{"formula": "tetragonal Sn₂SrBaN₄", "sg": "I4̄", "case": "+0.5% [110] uniaxial strain", "xc": "DFT (r2SCAN)", "strain energy per atom [meV atom⁻¹]": 0.059, "uniaxial tensile stress (negative in compression) [GPa]": 0.220}
{"formula": "CaZrCu2", "sg": "P4/mmm", "xc": "MS0", "remark": "doubtful", "mean carrier speed at the Fermi energy [10⁵ m/s]": 3.127}